crystal; symmetry; case; theory; result
Mg3HgS4; P-43m; -; AMSET (on r2SCAN's bands); "μe in the photodiode 96.2 cm² V⁻¹ s⁻¹; μp in the photodiode 4.8 cm² V⁻¹ s⁻¹"
Pa2Pt; Fmmm, orthorhombic; -; r²SCAN; calculated energy band gap 0.0 eV
Fe3GaSi2; P4/mmm, tetragonal; (110) facet, non-spin-polarized; r²SCAN; surface energy γ 2.1 J/m^2
zinc dihydroxide; P212121, orthorhombic; -; Boltzmann equation in the hybrid HSE06; "HSE06 BTE fraction of phonon thermal conductivity arising from intermode tunneling at 300 K 2.95 %; κL,max/κL,min at 300 K (HSE06, BTE) 1.18; smallest principal value of the HSE06 BTE lattice thermal conductivity tensor at 300 K 6.14 W/m-K; mean frequency-normalised phonon linewidth at 300 K from HSE06 Boltzmann transport 2.53 %; average lattice thermal conductivity at 300 K (HSE06) 6.51 W/m-K"